Relaxed structures from a DFT study of CoCp2 adsorbed on Co/Si-terminated CoSi(100) precovered with 6.4 Cl per nm²

They can include metastable forms and reference structures, such as a clean host or a free molecule. Learned potentials proposed many of the starting structures, and made any amorphous part.

A slab (C10Cl10Co65H10Si64), relaxed in rev-vdW-DF2 with the first 64 atoms held:
159
Lattice="12.4992 0 0 0 12.4992 0 0 0 27.5" pbc="T T F"
Co 0 2.219 6
Co 6.25 2.219 6
Co 3.125 5.344 6
Co 9.374 5.344 6
Co 0 8.469 6
Co 6.25 8.469 6
Co 3.125 11.594 6
Co 9.374 11.594 6
Si 0.983 0 6.055
Si 7.232 0 6.055
Si 4.107 3.125 6.055
Si 10.357 3.125 6.055
Si 0.983 6.25 6.055
Si 7.232 6.25 6.055
Si 4.107 9.374 6.055
Si 10.357 9.374 6.055
Si 4.687 0.58 6.874
Si 10.937 0.58 6.874
Co 2.468 1.562 6.929
Co 8.718 1.562 6.929
Si 1.562 3.704 6.874
Si 7.812 3.704 6.874
Co 5.593 4.687 6.929
Co 11.842 4.687 6.929
Si 4.687 6.829 6.874
Si 10.937 6.829 6.874
Co 2.468 7.812 6.929
Co 8.718 7.812 6.929
Si 1.562 9.954 6.874
Si 7.812 9.954 6.874
Co 5.593 10.937 6.929
Co 11.842 10.937 6.929
Co 4.687 2.468 8.21
Co 10.937 2.468 8.21
Co 1.562 5.593 8.21
Co 7.812 5.593 8.21
Co 4.687 8.718 8.21
Co 10.937 8.718 8.21
Co 1.562 11.842 8.21
Co 7.812 11.842 8.21
Si 0.58 1.562 8.264
Si 6.829 1.562 8.264
Si 3.704 4.687 8.264
Si 9.954 4.687 8.264
Si 0.58 7.812 8.264
Si 6.829 7.812 8.264
Si 3.704 10.937 8.264
Si 9.954 10.937 8.264
Co 5.344 0 9.138
Co 11.594 0 9.138
Si 3.125 0.983 9.084
Si 9.374 0.983 9.084
Co 2.219 3.125 9.138
Co 8.469 3.125 9.138
Si 0 4.107 9.084
Si 6.25 4.107 9.084
Co 5.344 6.25 9.138
Co 11.594 6.25 9.138
Si 3.125 7.232 9.084
Si 9.374 7.232 9.084
Co 2.219 9.374 9.138
Co 8.469 9.374 9.138
Si 0 10.357 9.084
Si 6.25 10.357 9.084
Co 0.018 2.238 10.431
Co 6.258 2.232 10.42
Co 3.137 5.337 10.427
Co 9.404 5.34 10.423
Co 0.022 8.459 10.412
Co 6.272 8.465 10.409
Co 3.146 11.608 10.408
Co 9.391 11.603 10.406
Si 0.982 0.011 10.483
Si 7.232 0.002 10.477
Si 4.108 3.116 10.522
Si 10.36 3.116 10.506
Si 0.986 6.219 10.505
Si 7.246 6.234 10.469
Si 4.113 9.369 10.464
Si 10.365 9.369 10.461
Si 10.941 0.549 11.334
Si 4.707 0.568 11.331
Co 8.723 1.531 11.332
Si 1.577 3.683 11.342
Si 7.826 3.678 11.327
Co 5.6 4.685 11.338
Si 4.705 6.801 11.316
Si 10.96 6.8 11.321
Co 2.491 7.756 11.326
Co 8.742 7.771 11.311
Si 1.585 9.926 11.292
Si 7.835 9.93 11.296
Co 5.605 10.897 11.318
Co 11.853 10.896 11.315
Co 2.493 1.533 11.368
Co 11.861 4.664 11.389
Co 4.72 8.725 12.542
Co 10.963 8.737 12.541
Co 1.582 11.842 12.539
Co 7.834 11.845 12.549
Co 10.943 2.446 12.599
Co 1.613 5.593 12.639
Co 7.867 5.612 12.564
Co 4.744 2.492 12.654
Si 6.824 7.791 12.739
Si 3.683 10.928 12.75
Si 0.576 1.54 12.823
Si 6.848 1.506 12.799
Si 9.979 4.649 12.847
Si 0.571 7.792 12.752
Si 9.925 10.938 12.759
Si 3.741 4.667 12.859
Co 8.489 3.023 13.441
Co 2.248 3.062 13.448
Co 2.227 9.282 13.403
Co 8.466 9.289 13.413
Co 5.36 12.402 13.415
Co 11.61 12.394 13.425
Si 6.355 4.062 13.542
Co 5.382 6.161 13.538
Co 11.617 6.185 13.521
Si 3.248 7.17 13.536
Si 9.487 7.161 13.523
Si 0.139 10.254 13.52
Si 6.381 10.264 13.527
Si 3.242 0.879 13.635
Si 9.488 0.891 13.725
Si 0.071 4.002 13.661
H 2.112 2.93 15.377
Cl 8.808 8.123 15.408
Cl 2.602 8.193 15.439
Cl 5.639 11.107 15.436
Cl 11.884 11.069 15.427
Cl 7.455 3.504 15.458
Cl 2.602 0.347 15.646
Cl 11.942 3.346 15.643
Cl 5.734 6.631 15.634
Cl 11.895 6.722 15.626
Cl 8.997 0.472 15.758
C 2.805 3.635 15.881
H 1.48 5.429 16.225
H 4.606 2.342 16.272
C 4.072 3.273 16.449
C 2.418 4.907 16.42
C 4.478 4.333 17.315
C 3.461 5.338 17.296
H 0.736 1.58 17.593
Co 2.69 3.557 17.917
H 5.393 4.36 17.9
H 3.466 6.262 17.867
C 1.271 2.148 18.35
H 0.014 3.994 18.559
H 3.108 0.907 18.694
C 2.531 1.798 18.929
C 0.892 3.429 18.861
C 2.925 2.855 19.812
C 1.911 3.864 19.77
H 1.931 4.814 20.297
H 3.852 2.902 20.379

A slab (C10Cl10Co65H10Si64), relaxed in rev-vdW-DF2 with the first 64 atoms held:
159
Lattice="12.4992 0 0 0 12.4992 0 0 0 27.5" pbc="T T F"
Co 0 2.219 6
Co 6.25 2.219 6
Co 3.125 5.344 6
Co 9.374 5.344 6
Co 0 8.469 6
Co 6.25 8.469 6
Co 3.125 11.594 6
Co 9.374 11.594 6
Si 0.983 0 6.055
Si 7.232 0 6.055
Si 4.107 3.125 6.055
Si 10.357 3.125 6.055
Si 0.983 6.25 6.055
Si 7.232 6.25 6.055
Si 4.107 9.374 6.055
Si 10.357 9.374 6.055
Si 4.687 0.58 6.874
Si 10.937 0.58 6.874
Co 2.468 1.562 6.929
Co 8.718 1.562 6.929
Si 1.562 3.704 6.874
Si 7.812 3.704 6.874
Co 5.593 4.687 6.929
Co 11.842 4.687 6.929
Si 4.687 6.829 6.874
Si 10.937 6.829 6.874
Co 2.468 7.812 6.929
Co 8.718 7.812 6.929
Si 1.562 9.954 6.874
Si 7.812 9.954 6.874
Co 5.593 10.937 6.929
Co 11.842 10.937 6.929
Co 4.687 2.468 8.21
Co 10.937 2.468 8.21
Co 1.562 5.593 8.21
Co 7.812 5.593 8.21
Co 4.687 8.718 8.21
Co 10.937 8.718 8.21
Co 1.562 11.842 8.21
Co 7.812 11.842 8.21
Si 0.58 1.562 8.264
Si 6.829 1.562 8.264
Si 3.704 4.687 8.264
Si 9.954 4.687 8.264
Si 0.58 7.812 8.264
Si 6.829 7.812 8.264
Si 3.704 10.937 8.264
Si 9.954 10.937 8.264
Co 5.344 0 9.138
Co 11.594 0 9.138
Si 3.125 0.983 9.084
Si 9.374 0.983 9.084
Co 2.219 3.125 9.138
Co 8.469 3.125 9.138
Si 0 4.107 9.084
Si 6.25 4.107 9.084
Co 5.344 6.25 9.138
Co 11.594 6.25 9.138
Si 3.125 7.232 9.084
Si 9.374 7.232 9.084
Co 2.219 9.374 9.138
Co 8.469 9.374 9.138
Si 0 10.357 9.084
Si 6.25 10.357 9.084
Co 0.024 2.214 10.412
Co 6.27 2.212 10.412
Co 3.142 5.357 10.411
Co 9.394 5.359 10.409
Co 0.011 8.477 10.428
Co 6.262 8.477 10.426
Co 3.145 11.589 10.421
Co 9.393 11.588 10.421
Si 4.114 3.118 10.469
Si 10.365 3.12 10.465
Si 0.984 6.253 10.484
Si 7.233 6.254 10.479
Si 4.11 9.359 10.515
Si 10.36 9.359 10.519
Si 0.992 12.483 10.474
Si 7.241 12.481 10.476
Si 4.707 0.549 11.322
Si 10.954 0.55 11.321
Co 2.492 1.517 11.32
Co 8.738 1.517 11.313
Si 1.586 3.677 11.302
Si 7.832 3.679 11.293
Co 5.601 4.644 11.322
Co 11.854 4.646 11.322
Si 4.693 6.81 11.343
Si 10.948 6.814 11.344
Co 2.495 7.785 11.348
Co 8.747 7.785 11.348
Si 1.574 9.928 11.328
Si 7.826 9.928 11.33
Co 5.596 10.929 11.34
Co 11.843 10.929 11.344
Co 10.968 2.474 12.546
Co 7.834 5.592 12.544
Co 4.715 2.47 12.552
Co 1.587 5.593 12.554
Co 1.611 11.856 12.573
Co 7.86 11.855 12.584
Co 4.728 8.735 12.658
Co 10.981 8.738 12.67
Si 0.565 1.525 12.752
Si 6.813 1.523 12.755
Si 3.678 4.684 12.768
Si 9.93 4.685 12.759
Si 6.837 7.748 12.781
Si 0.592 7.751 12.793
Si 3.723 10.897 12.857
Si 9.968 10.892 12.861
Co 2.218 3.031 13.416
Co 8.468 3.036 13.398
Co 5.362 6.146 13.424
Co 11.611 6.147 13.427
Co 2.234 9.27 13.448
Si 3.24 0.903 13.534
Si 9.481 0.919 13.515
Si 0.135 4.006 13.526
Si 6.383 4.004 13.519
Co 8.476 9.261 13.457
Si 0.097 10.304 13.54
Si 6.338 10.288 13.531
Co 5.37 12.38 13.558
Co 11.606 12.392 13.55
Si 9.495 7.142 13.712
Si 3.257 7.153 13.736
Cl 2.536 1.833 15.424
Cl 8.799 1.953 15.426
Cl 5.653 4.82 15.432
Cl 11.906 4.834 15.44
Cl 7.372 9.617 15.474
Cl 1.177 9.715 15.458
Cl 5.557 0.135 15.72
Cl 11.8 0.202 15.716
Cl 8.951 6.6 15.726
Cl 2.759 6.718 15.764
H 10.374 9.69 16.244
H 8.331 12.018 16.595
C 10.518 9.58 17.318
H 12.242 10.949 17.711
C 8.471 12.047 17.671
H 10.266 0.861 17.912
H 8.841 8.213 17.898
C 11.514 10.243 18.102
C 9.703 8.802 18.2
C 9.487 0.263 18.379
H 6.863 10.659 18.377
C 7.691 11.321 18.622
Co 9.646 10.763 18.731
C 10.197 8.982 19.531
C 11.316 9.873 19.47
C 9.337 12.475 19.773
C 8.225 11.582 19.925
H 11.892 10.237 20.317
H 9.772 8.546 20.432
H 9.978 0.338 20.573
H 7.874 11.151 20.859

A slab (C10Cl10Co65H10Si64), relaxed in rev-vdW-DF2 with the first 64 atoms held:
159
Lattice="12.4992 0 0 0 12.4992 0 0 0 27.5" pbc="T T F"
Co 0 2.219 6
Co 6.25 2.219 6
Co 3.125 5.344 6
Co 9.374 5.344 6
Co 0 8.469 6
Co 6.25 8.469 6
Co 3.125 11.594 6
Co 9.374 11.594 6
Si 0.983 0 6.055
Si 7.232 0 6.055
Si 4.107 3.125 6.055
Si 10.357 3.125 6.055
Si 0.983 6.25 6.055
Si 7.232 6.25 6.055
Si 4.107 9.374 6.055
Si 10.357 9.374 6.055
Si 4.687 0.58 6.874
Si 10.937 0.58 6.874
Co 2.468 1.562 6.929
Co 8.718 1.562 6.929
Si 1.562 3.704 6.874
Si 7.812 3.704 6.874
Co 5.593 4.687 6.929
Co 11.842 4.687 6.929
Si 4.687 6.829 6.874
Si 10.937 6.829 6.874
Co 2.468 7.812 6.929
Co 8.718 7.812 6.929
Si 1.562 9.954 6.874
Si 7.812 9.954 6.874
Co 5.593 10.937 6.929
Co 11.842 10.937 6.929
Co 4.687 2.468 8.21
Co 10.937 2.468 8.21
Co 1.562 5.593 8.21
Co 7.812 5.593 8.21
Co 4.687 8.718 8.21
Co 10.937 8.718 8.21
Co 1.562 11.842 8.21
Co 7.812 11.842 8.21
Si 0.58 1.562 8.264
Si 6.829 1.562 8.264
Si 3.704 4.687 8.264
Si 9.954 4.687 8.264
Si 0.58 7.812 8.264
Si 6.829 7.812 8.264
Si 3.704 10.937 8.264
Si 9.954 10.937 8.264
Co 5.344 0 9.138
Co 11.594 0 9.138
Si 3.125 0.983 9.084
Si 9.374 0.983 9.084
Co 2.219 3.125 9.138
Co 8.469 3.125 9.138
Si 0 4.107 9.084
Si 6.25 4.107 9.084
Co 5.344 6.25 9.138
Co 11.594 6.25 9.138
Si 3.125 7.232 9.084
Si 9.374 7.232 9.084
Co 2.219 9.374 9.138
Co 8.469 9.374 9.138
Si 0 10.357 9.084
Si 6.25 10.357 9.084
Co 0.021 2.213 10.412
Co 6.271 2.215 10.413
Co 3.144 5.357 10.411
Co 9.39 5.358 10.412
Co 0.014 8.475 10.426
Co 6.26 8.476 10.428
Co 3.145 11.588 10.421
Co 9.396 11.591 10.418
Si 4.114 3.12 10.469
Si 10.363 3.12 10.468
Si 0.984 6.252 10.482
Si 7.232 6.254 10.485
Si 4.11 9.357 10.52
Si 10.362 9.357 10.514
Si 0.992 12.482 10.473
Si 7.242 12.488 10.469
Si 4.705 0.551 11.32
Si 10.956 0.552 11.319
Co 2.489 1.516 11.319
Co 8.74 1.522 11.317
Si 1.584 3.674 11.3
Si 7.833 3.679 11.302
Co 5.602 4.647 11.325
Co 11.85 4.645 11.324
Si 4.698 6.813 11.346
Si 10.944 6.81 11.344
Co 8.746 7.785 11.348
Si 1.575 9.925 11.331
Si 7.826 9.931 11.316
Co 5.594 10.93 11.339
Co 11.846 10.929 11.336
Co 2.499 7.783 11.353
Co 1.581 5.587 12.548
Co 4.714 2.471 12.553
Co 10.961 2.473 12.551
Co 7.834 5.595 12.557
Co 1.605 11.851 12.574
Co 7.865 11.862 12.563
Co 4.734 8.738 12.674
Co 10.981 8.736 12.656
Si 0.559 1.523 12.752
Si 6.815 1.528 12.751
Si 3.678 4.677 12.767
Si 9.926 4.685 12.769
Si 0.588 7.749 12.784
Si 6.844 7.75 12.799
Si 9.979 10.902 12.841
Si 3.716 10.898 12.853
Co 2.213 3.027 13.415
Co 8.461 3.035 13.419
Co 5.355 6.149 13.432
Co 11.607 6.149 13.429
Co 8.493 9.275 13.43
Si 3.231 0.902 13.526
Si 9.486 0.908 13.529
Si 0.128 4.002 13.526
Si 6.378 4.012 13.528
Co 2.23 9.265 13.458
Si 0.088 10.294 13.542
Si 6.362 10.304 13.506
Co 5.365 12.389 13.547
Co 11.614 12.384 13.551
Si 3.239 7.141 13.714
Si 9.503 7.157 13.735
Cl 2.509 1.821 15.426
Cl 8.781 1.835 15.425
Cl 11.883 4.824 15.431
Cl 5.646 4.861 15.456
Cl 1.123 9.67 15.459
Cl 7.565 9.777 15.452
Cl 11.77 0.122 15.706
Cl 5.554 0.266 15.704
Cl 2.63 6.603 15.709
Cl 8.985 6.718 15.774
H 4.715 10.315 15.952
H 5.691 7.861 16.598
C 4.387 9.683 16.774
C 4.907 8.4 17.129
H 7.058 11.548 17.528
C 3.417 10.058 17.753
H 2.87 10.998 17.767
C 4.262 7.984 18.334
H 7.949 9.143 18.397
C 6.784 11.06 18.462
Co 5.229 9.747 18.629
C 3.338 9.006 18.72
H 4.457 7.058 18.87
C 7.244 9.785 18.92
H 5.245 12.463 19.288
C 5.811 11.541 19.393
H 2.71 8.997 19.608
C 6.557 9.479 20.139
C 5.67 10.566 20.432
H 6.66 8.564 20.717
H 4.983 10.619 21.273

A slab (C10Cl10Co65H10Si64), relaxed in rev-vdW-DF2 with the first 64 atoms held:
159
Lattice="12.4992 0 0 0 12.4992 0 0 0 27.5" pbc="T T F"
Co 0 2.219 6
Co 6.25 2.219 6
Co 3.125 5.344 6
Co 9.374 5.344 6
Co 0 8.469 6
Co 6.25 8.469 6
Co 3.125 11.594 6
Co 9.374 11.594 6
Si 0.983 0 6.055
Si 7.232 0 6.055
Si 4.107 3.125 6.055
Si 10.357 3.125 6.055
Si 0.983 6.25 6.055
Si 7.232 6.25 6.055
Si 4.107 9.374 6.055
Si 10.357 9.374 6.055
Si 4.687 0.58 6.874
Si 10.937 0.58 6.874
Co 2.468 1.562 6.929
Co 8.718 1.562 6.929
Si 1.562 3.704 6.874
Si 7.812 3.704 6.874
Co 5.593 4.687 6.929
Co 11.842 4.687 6.929
Si 4.687 6.829 6.874
Si 10.937 6.829 6.874
Co 2.468 7.812 6.929
Co 8.718 7.812 6.929
Si 1.562 9.954 6.874
Si 7.812 9.954 6.874
Co 5.593 10.937 6.929
Co 11.842 10.937 6.929
Co 4.687 2.468 8.21
Co 10.937 2.468 8.21
Co 1.562 5.593 8.21
Co 7.812 5.593 8.21
Co 4.687 8.718 8.21
Co 10.937 8.718 8.21
Co 1.562 11.842 8.21
Co 7.812 11.842 8.21
Si 0.58 1.562 8.264
Si 6.829 1.562 8.264
Si 3.704 4.687 8.264
Si 9.954 4.687 8.264
Si 0.58 7.812 8.264
Si 6.829 7.812 8.264
Si 3.704 10.937 8.264
Si 9.954 10.937 8.264
Co 5.344 0 9.138
Co 11.594 0 9.138
Si 3.125 0.983 9.084
Si 9.374 0.983 9.084
Co 2.219 3.125 9.138
Co 8.469 3.125 9.138
Si 0 4.107 9.084
Si 6.25 4.107 9.084
Co 5.344 6.25 9.138
Co 11.594 6.25 9.138
Si 3.125 7.232 9.084
Si 9.374 7.232 9.084
Co 2.219 9.374 9.138
Co 8.469 9.374 9.138
Si 0 10.357 9.084
Si 6.25 10.357 9.084
Co 0.021 2.214 10.414
Co 6.271 2.212 10.412
Co 3.139 5.359 10.412
Co 9.393 5.357 10.411
Co 0.01 8.474 10.429
Co 6.264 8.475 10.426
Co 3.147 11.591 10.417
Co 9.395 11.588 10.421
Si 4.113 3.12 10.468
Si 10.363 3.119 10.47
Si 0.983 6.253 10.486
Si 7.233 6.253 10.482
Si 4.113 9.356 10.513
Si 10.36 9.355 10.52
Si 0.993 12.489 10.467
Si 7.242 12.482 10.472
Si 10.956 0.549 11.322
Si 4.707 0.553 11.317
Co 2.49 1.523 11.317
Co 8.739 1.515 11.32
Si 1.583 3.678 11.303
Si 7.832 3.674 11.299
Co 5.598 4.645 11.324
Co 11.851 4.646 11.326
Si 4.694 6.81 11.344
Si 10.948 6.813 11.347
Co 2.497 7.785 11.349
Si 1.576 9.931 11.311
Si 7.825 9.925 11.331
Co 5.599 10.929 11.335
Co 11.844 10.928 11.338
Co 8.751 7.783 11.355
Co 7.828 5.585 12.546
Co 4.711 2.472 12.551
Co 10.962 2.468 12.555
Co 1.583 5.594 12.559
Co 1.616 11.864 12.558
Co 7.856 11.852 12.574
Co 4.735 8.737 12.656
Co 10.986 8.738 12.677
Si 0.561 1.522 12.756
Si 6.809 1.522 12.752
Si 3.675 4.684 12.77
Si 9.926 4.676 12.765
Si 6.838 7.749 12.785
Si 0.596 7.75 12.804
Si 3.733 10.906 12.83
Si 9.965 10.897 12.85
Co 2.21 3.034 13.42
Co 8.46 3.028 13.415
Co 11.602 6.149 13.435
Co 5.354 6.15 13.431
Co 2.251 9.281 13.421
Si 3.236 0.908 13.528
Si 9.482 0.902 13.53
Si 0.127 4.009 13.525
Si 6.375 4.001 13.526
Co 8.481 9.266 13.457
Si 0.119 10.302 13.502
Si 6.342 10.295 13.545
Co 5.365 12.383 13.55
Co 11.613 12.378 13.556
Si 9.485 7.139 13.711
Si 3.252 7.159 13.73
Cl 2.516 1.822 15.423
Cl 8.758 1.824 15.423
Cl 5.622 4.824 15.43
Cl 1.397 9.858 15.438
Cl 11.885 4.842 15.457
Cl 7.405 9.691 15.464
Cl 5.511 0.124 15.704
Cl 11.751 0.153 15.735
Cl 8.837 6.576 15.685
Cl 2.717 6.732 15.777
H 10.988 10.137 16.055
H 12.306 7.767 16.327
C 10.784 9.359 16.789
C 11.482 8.121 16.944
H 0.715 11.441 17.688
C 9.824 9.461 17.843
H 9.16 10.306 18.01
C 10.955 7.459 18.096
H 1.955 9.08 18.165
H 11.295 6.503 18.485
Co 11.704 9.282 18.604
C 0.564 10.8 18.556
C 9.931 8.287 18.654
C 1.212 9.548 18.807
H 9.354 8.074 19.55
C 12.1 11.013 19.593
H 11.416 11.855 19.654
C 0.649 8.989 19.999
H 0.905 8.025 20.431
C 12.151 9.894 20.486
H 11.518 9.74 21.356

A slab (C10Cl10Co65H10Si64), relaxed in rev-vdW-DF2 with the first 64 atoms held:
159
Lattice="12.4992 0 0 0 12.4992 0 0 0 27.5" pbc="T T F"
Co 0 2.219 6
Co 6.25 2.219 6
Co 3.125 5.344 6
Co 9.374 5.344 6
Co 0 8.469 6
Co 6.25 8.469 6
Co 3.125 11.594 6
Co 9.374 11.594 6
Si 0.983 0 6.055
Si 7.232 0 6.055
Si 4.107 3.125 6.055
Si 10.357 3.125 6.055
Si 0.983 6.25 6.055
Si 7.232 6.25 6.055
Si 4.107 9.374 6.055
Si 10.357 9.374 6.055
Si 4.687 0.58 6.874
Si 10.937 0.58 6.874
Co 2.468 1.562 6.929
Co 8.718 1.562 6.929
Si 1.562 3.704 6.874
Si 7.812 3.704 6.874
Co 5.593 4.687 6.929
Co 11.842 4.687 6.929
Si 4.687 6.829 6.874
Si 10.937 6.829 6.874
Co 2.468 7.812 6.929
Co 8.718 7.812 6.929
Si 1.562 9.954 6.874
Si 7.812 9.954 6.874
Co 5.593 10.937 6.929
Co 11.842 10.937 6.929
Co 4.687 2.468 8.21
Co 10.937 2.468 8.21
Co 1.562 5.593 8.21
Co 7.812 5.593 8.21
Co 4.687 8.718 8.21
Co 10.937 8.718 8.21
Co 1.562 11.842 8.21
Co 7.812 11.842 8.21
Si 0.58 1.562 8.264
Si 6.829 1.562 8.264
Si 3.704 4.687 8.264
Si 9.954 4.687 8.264
Si 0.58 7.812 8.264
Si 6.829 7.812 8.264
Si 3.704 10.937 8.264
Si 9.954 10.937 8.264
Co 5.344 0 9.138
Co 11.594 0 9.138
Si 3.125 0.983 9.084
Si 9.374 0.983 9.084
Co 2.219 3.125 9.138
Co 8.469 3.125 9.138
Si 0 4.107 9.084
Si 6.25 4.107 9.084
Co 5.344 6.25 9.138
Co 11.594 6.25 9.138
Si 3.125 7.232 9.084
Si 9.374 7.232 9.084
Co 2.219 9.374 9.138
Co 8.469 9.374 9.138
Si 0 10.357 9.084
Si 6.25 10.357 9.084
Co 0.024 2.213 10.412
Co 6.27 2.211 10.412
Co 3.142 5.357 10.411
Co 9.394 5.359 10.408
Co 0.011 8.477 10.428
Co 6.262 8.477 10.426
Co 3.145 11.589 10.421
Co 9.393 11.588 10.421
Si 4.114 3.118 10.469
Si 10.365 3.12 10.465
Si 0.984 6.253 10.484
Si 7.233 6.254 10.479
Si 4.11 9.358 10.515
Si 10.361 9.359 10.519
Si 0.992 12.483 10.474
Si 7.241 12.481 10.476
Si 4.707 0.549 11.322
Si 10.954 0.55 11.321
Co 2.492 1.517 11.32
Co 8.738 1.517 11.313
Si 1.586 3.677 11.302
Si 7.832 3.678 11.293
Co 5.601 4.644 11.322
Co 11.854 4.645 11.323
Si 4.693 6.81 11.343
Si 10.948 6.814 11.343
Co 2.495 7.785 11.348
Co 8.748 7.785 11.348
Si 1.574 9.928 11.328
Si 7.826 9.927 11.33
Co 5.596 10.929 11.34
Co 11.843 10.929 11.344
Co 10.967 2.474 12.546
Co 7.834 5.592 12.544
Co 4.715 2.469 12.552
Co 1.587 5.593 12.554
Co 1.611 11.857 12.573
Co 7.86 11.854 12.584
Co 4.728 8.735 12.658
Co 10.981 8.738 12.67
Si 0.565 1.525 12.752
Si 6.813 1.523 12.755
Si 3.678 4.684 12.768
Si 9.93 4.685 12.759
Si 6.837 7.748 12.78
Si 0.593 7.751 12.793
Si 3.723 10.898 12.856
Si 9.968 10.892 12.861
Co 2.218 3.031 13.416
Co 8.468 3.035 13.399
Co 5.362 6.146 13.424
Co 11.611 6.147 13.427
Co 2.235 9.27 13.448
Si 3.24 0.903 13.534
Si 9.481 0.919 13.515
Si 0.135 4.006 13.526
Si 6.383 4.004 13.52
Co 8.477 9.26 13.456
Si 0.098 10.304 13.539
Si 6.338 10.288 13.531
Co 5.37 12.379 13.558
Co 11.606 12.393 13.55
Si 9.495 7.141 13.711
Si 3.258 7.153 13.736
Cl 2.537 1.833 15.425
Cl 8.797 1.948 15.427
Cl 5.652 4.819 15.431
Cl 11.907 4.835 15.44
Cl 7.376 9.614 15.473
Cl 1.182 9.718 15.458
Cl 5.56 0.132 15.72
Cl 11.797 0.21 15.715
Cl 8.945 6.593 15.722
Cl 2.759 6.718 15.764
H 10.409 9.696 16.232
H 8.358 12.011 16.598
C 10.56 9.583 17.305
H 12.258 10.983 17.699
C 8.484 12.023 17.676
H 8.913 8.18 17.883
H 10.253 0.863 17.962
C 11.545 10.261 18.089
C 9.764 8.784 18.185
H 6.894 10.594 18.338
C 9.479 0.243 18.409
C 7.706 11.266 18.605
Co 9.67 10.74 18.727
C 10.258 8.966 19.516
C 11.359 9.88 19.456
C 9.317 12.427 19.796
C 8.22 11.512 19.917
H 11.931 10.25 20.303
H 9.846 8.517 20.416
H 9.942 0.287 20.609
H 7.865 11.059 20.839
